(2×2)-O/Ru(0001) (0.25 ML, hcp hollow), S atom (in F3S; bonded to 3 F, and to Ru of the surface) of reacted SF4 (split into F3S (on Ru) and F (on Ru)), surface concentration Γ = 0.99 nm⁻² / r²SCAN ΔSCF on r²SCAN+rVV10 geometries (remark: not checked against measurements; other products may be lower) / work-function-corrected S 2p3/2 binding energy shift vs. S with 4 bonded F neighbours in SF4 vapour (Φ of the adsorbate-free surface added): -5.04 eV / S 2p3/2 binding-energy shift excluding final-state relaxation, with the pre-adsorption surface work function added (reference: S bonded to 4 F in gas-phase SF4): -0.39 eV / S 2p3/2 binding-energy shift due to final-state effects, relative to sulfur bonded to 4 fluorine atoms in gaseous SF4, after adding the work function of the surface without adsorbates: -4.65 eV
adsorbate-free (111) surface of CoSi2 with Si/Co/Si as its top three atomic layers, S atom (bonded to 2 C, and to Co of the surface) of intact adsorbed thiophene, surface concentration Γ = 0.91 nm⁻² / PBEsol ΔSCF on r²SCAN+rVV10 geometries (remark: not checked against measurements) / core-level S 2p3/2 binding-energy shift (relative to S bonded to 2 C in gaseous thiophene, after adding the adsorbate-free surface's work function): -1.13 eV
hydroxylated m-HfO2(-111) with terminal and bridging OH coverages of 2.3 and 2.3 nm⁻², S atom (in CH3O3S; bonded to 3 O and C) of the adsorbed product of the step OH* + MeSO3H → O3SMe* + H2O, surface concentration Γ = 0.76 nm⁻² / PBEsol ΔSCF on r²SCAN+rVV10 geometries (remark: not checked against measurements; the product may have lower forms) / S 2p3/2 core-level shift (CLS) referenced to S with 3 O and one C as bonded neighbors in the free methanesulfonic acid molecule: -1.07 eV
bare TiN(100), S atom (bonded to 3 O and C) of intact adsorbed MeSO3H, coverage 0.86 per nm² / r²SCAN ΔSCF on r²SCAN+rVV10 geometries (remark: not checked against measurements; at best metastable, as a reacted form is lower) / core-level S 2p3/2 binding-energy shift (relative to S bonded to 3 O and C in gaseous MeSO3H, after adding the adsorbate-free surface's work function): -2.31 eV / initial-state part of the S 2p3/2 shift (relative to S bonded to 3 O and C in gaseous MeSO3H, after adding the adsorbate-free surface's work function): 0.97 eV / final-state (screening) part of the S 2p3/2 shift (relative to S bonded to 3 O and C in gaseous MeSO3H, after adding the adsorbate-free surface's work function): -3.28 eV
clean NiSi(010) surface (indexed in Pnma with b as the shortest axis), S atom (bonded to C, and to Si and Ni of the surface) of intact adsorbed COS, surface concentration Γ = 0.89 nm⁻² / RPBE ΔSCF on r²SCAN+rVV10 geometries (remark: not checked against measurements; the thin slab distorts; the surface is metastable, as it has a lower form) / ΔEB(S 2p3/2) relative to C-bonded S in COS gas with the surface's pre-adsorption work function added: -3.69 eV
adsorbate-free Rh(111), S atom (in F3S; bonded to 3 F, and to Rh of the surface) of reacted SF6 (split into F3S (on Rh) and 3 × F (on Rh)), surface concentration Γ = 1.01 nm⁻² / r²SCAN ΔSCF on r²SCAN+rVV10 geometries (remark: not checked against measurements; other products may be lower) / work-function-corrected S 2p3/2 binding energy shift vs. S with 6 bonded F neighbours in SF6 vapour (Φ of the adsorbate-free surface added): -7.33 eV / S 2p3/2 binding-energy shift excluding final-state relaxation, with the pre-adsorption surface work function added (reference: S bonded to 6 F in gas-phase SF6): -3.27 eV / S 2p3/2 binding-energy shift due to final-state effects, relative to sulfur bonded to 6 fluorine atoms in gaseous SF6, after adding the work function of the surface without adsorbates: -4.06 eV
amorphous Al2O3 surface at a coverage of 7.2 OH per nm², S atom (bonded to 3 O and C) of intact adsorbed MeSO3H, surface concentration Γ = 0.90 nm⁻² / HSE06 ΔSCF on r²SCAN+rVV10 geometries (remark: not checked against measurements; one small patch, and a learned potential made the glass; the surface is metastable, as it has a lower form; at best metastable, as a reacted form is lower) / S 2p3/2 core-level shift (CLS) referenced to S with 3 O and one C as bonded neighbors in the free methanesulfonic acid molecule: -0.50 eV
O-covered Mo(110) (0.50 ML, threefold sites, 2×1), S atom (bonded to 2 C, and to Mo of the surface) of intact adsorbed thiophene, surface concentration Γ = 0.89 nm⁻² / PBEsol ΔSCF on r²SCAN+rVV10 geometries (remark: not checked against measurements) / core-level S 2p3/2 binding-energy shift (relative to S bonded to 2 C in gaseous thiophene, after adding the adsorbate-free surface's work function): -0.78 eV
hydrogen-passivated Si(100)-2×1 surface with a single H on every dimer atom, S atom (bonded to 2 Si of the surface) of adsorbed atomic S, surface concentration Γ = 0.85 nm⁻² / r²SCAN ΔSCF on r²SCAN+rVV10 geometries (remark: not checked against measurements; a bond of the surface opens) / S 2p3/2 core-level shift with respect to S bound to 2 H atoms in gaseous H2S: -3.64 eV / S 2p3/2 XPS shift due to initial-state effects, relative to S with 2 bonded H neighbors in H2S vapor: -0.21 eV / screening contribution to the S 2p3/2 binding energy shift with respect to S bound to 2 H atoms in gaseous H2S: -3.43 eV
amorphous SiO2 surface at a coverage of 4.1 OH per nm², S atom (in C2H5S; bonded to C, and to Si of the surface) of the adsorbed product of the step OH* + EtSH → SEt* + H2O, surface concentration Γ = 0.69 nm⁻² / r²SCAN ΔSCF on r²SCAN+rVV10 geometries (remark: not checked against measurements; one small patch, and a learned potential made the glass; the surface is metastable, as it has a lower form; the product may have lower forms) / S 2p3/2 XPS chemical shift with respect to gaseous ethanethiol (S bonded to H and C): -0.81 eV / initial-state part of the S 2p3/2 shift (relative to S bonded to H and C in gaseous EtSH): 0.44 eV / final-state (screening) part of the S 2p3/2 shift (relative to S bonded to H and C in gaseous EtSH): -1.25 eV
pristine RuAl (110) facet, S atom (in OS; bonded to O, and to 2 Ru of the surface) of reacted SOCl2 (split into OS (on Al and Ru) and 2 × Cl (on Al and Ru)), surface concentration Γ = 1.00 nm⁻² / r²SCAN ΔSCF on r²SCAN+rVV10 geometries (remark: not checked against measurements; other products may be lower) / S 2p3/2 binding energy plus the adsorbate-free surface's work function, minus the 2p3/2 binding energy of S bonded to O and 2 Cl in gas-phase SOCl2: -6.61 eV / initial-state part of the S 2p3/2 shift (relative to S bonded to O and 2 Cl in gaseous SOCl2, after adding the adsorbate-free surface's work function): -2.79 eV / final-state (screening) part of the S 2p3/2 shift (relative to S bonded to O and 2 Cl in gaseous SOCl2, after adding the adsorbate-free surface's work function): -3.82 eV
hydroxylated bixbyite In2O3(111) surface with 3.4 bridging OH groups per nm², S atom (in CH3O3S; bonded to 3 O and C) of the adsorbed product of the step OH* + MeSO3H → O3SMe* + H2O, surface concentration Γ = 0.56 nm⁻² / r²SCAN ΔSCF on r²SCAN+rVV10 geometries (remark: not checked against measurements; the product may have lower forms) / S 2p3/2 core-level shift (CLS) referenced to S with 3 O and one C as bonded neighbors in the free methanesulfonic acid molecule: -1.56 eV / initial-state part of the S 2p3/2 shift (relative to S bonded to 3 O and C in gaseous MeSO3H): -0.07 eV / final-state (screening) part of the S 2p3/2 shift (relative to S bonded to 3 O and C in gaseous MeSO3H): -1.49 eV
hydroxylated MgO(111), with 13.1 bridging OH per nm², S atom (in CH3O3S; bonded to 3 O and C) of the adsorbed product of the step OH* + MeSO3H → O3SMe* + H2O, coverage 1.09 per nm² / HSE06 ΔSCF on r²SCAN+rVV10 geometries (remark: not checked against measurements; the product may have lower forms) / S 2p3/2 core-level shift (CLS) referenced to S with 3 O and one C as bonded neighbors in the free methanesulfonic acid molecule: -3.24 eV
clean Si0.5Ge0.5(100)-p(2×2) with buckled dimers, S atom (in SH; bonded to H, and to Si of the surface) of reacted H2S (split into SH (on Si) and H (on Ge)), surface concentration Γ = 0.82 nm⁻² / PBEsol ΔSCF on r²SCAN+rVV10 geometries (remark: not checked against measurements; one random arrangement of the alloy; other products may be lower) / S 2p3/2 core-level shift with respect to S bound to 2 H atoms in gaseous H2S: -3.05 eV
adsorbate-free Ta(110), S atom (in C2H5S; bonded to C, and to 4 Ta of the surface) of reacted EtSH (split into C2H5S (on Ta) and H (on Ta)), surface concentration Γ = 0.81 nm⁻² / r²SCAN ΔSCF on r²SCAN+rVV10 geometries (remark: not checked against measurements; other products may be lower) / core-level S 2p3/2 binding-energy shift (relative to S bonded to H and C in gaseous EtSH, after adding the adsorbate-free surface's work function): -1.24 eV / initial-state part of the S 2p3/2 shift (relative to S bonded to H and C in gaseous EtSH, after adding the adsorbate-free surface's work function): 2.26 eV / final-state (screening) part of the S 2p3/2 shift (relative to S bonded to H and C in gaseous EtSH, after adding the adsorbate-free surface's work function): -3.50 eV
bare C54-TiSi2(001), S atom (bonded to H and C, and to Ti of the surface) of intact adsorbed BuSH, coverage 0.64 per nm² / RPBE ΔSCF on r²SCAN+rVV10 geometries (remark: not checked against measurements; the thin slab distorts; the surface is metastable, as it has a lower form) / core-level S 2p3/2 binding-energy shift (relative to S bonded to H and C in gaseous BuSH, after adding the adsorbate-free surface's work function): -1.46 eV
adsorbate-free Cu(111), S atom (in O2S; bonded to 2 O) of reacted SO2Cl2 (split into O2S (on Cu) and 2 × Cl (on Cu)), surface concentration Γ = 1.14 nm⁻² / r²SCAN ΔSCF on r²SCAN+rVV10 geometries (remark: not checked against measurements; other products may be lower) / work-function-corrected S 2p3/2 BE shift (adsorbate-free surface Φ added) relative to S coordinated by 2 O and 2 Cl in gas-phase SO2Cl2: -7.43 eV / S 2p3/2 initial-state CLS (vs. S bonded to 2 O and 2 Cl in gas-phase SO2Cl2, adsorbate-free surface work function added): -2.84 eV / final-state (screening) part of the S 2p3/2 shift (relative to S bonded to 2 O and 2 Cl in gaseous SO2Cl2, after adding the adsorbate-free surface's work function): -4.59 eV
clean β-Si3N4(0001) surface, S atom (in SH; bonded to H, and to Si of the surface; donating an H bond to N) of reacted H2S (split into SH (on Si) and H (on N)), surface concentration Γ = 0.67 nm⁻² / r²SCAN ΔSCF on r²SCAN+rVV10 geometries (remark: not checked against measurements; the surface is metastable, as it has a lower form; other products may be lower) / S 2p3/2 core-level shift with respect to S bound to 2 H atoms in gaseous H2S: -2.87 eV / S 2p3/2 XPS shift due to initial-state effects, relative to S with 2 bonded H neighbors in H2S vapor: -0.56 eV / screening contribution to the S 2p3/2 binding energy shift with respect to S bound to 2 H atoms in gaseous H2S: -2.31 eV
hydroxylated monoclinic ZrO2(-111), with 4.5 bridging OH per nm², S atom (in C6H5S; bonded to C, and to Zr of the surface; accepting an H bond from O) of reacted PhSH (split into C6H5S (on Zr) and H (on O)), coverage 0.75 per nm² / PBEsol ΔSCF on r²SCAN+rVV10 geometries (remark: not checked against measurements; other products may be lower) / core-level S 2p3/2 binding-energy shift (relative to S bonded to H and C in gaseous PhSH): -3.21 eV
adsorbate-free Ir(111), S atom (bonded to 2 H, and to Ir of the surface) of intact adsorbed H2S, surface concentration Γ = 0.98 nm⁻² / PBEsol ΔSCF on r²SCAN+rVV10 geometries (remark: not checked against measurements; at best metastable, as a reacted form is lower) / work-function-corrected S 2p3/2 binding energy shift vs. S with 2 bonded H neighbours in H2S vapour (Φ of the adsorbate-free surface added): -0.71 eV
(010)-oriented β-Ga2O3 with a hydroxylated surface (terminal OH: 5.8 × 10¹⁴ cm⁻², bridging OH: 5.8 × 10¹⁴ cm⁻²), S atom (in C2H5S; bonded to C, and to Ga of the surface; accepting an H bond from O) of the adsorbed product of the step OH* + EtSH → SEt* + H2O, surface concentration Γ = 0.73 nm⁻² / HSE06 ΔSCF on r²SCAN+rVV10 geometries (remark: not checked against measurements; the product may have lower forms) / S 2p3/2 XPS chemical shift with respect to gaseous ethanethiol (S bonded to H and C): -2.33 eV